Calculated properties

## Sc4GeO8 [C2/m, no. 12], (1 0 0) surface, 5.0 Å thick film
HSEsol results
conduction band minimum below the vacuum level: 2.93 eV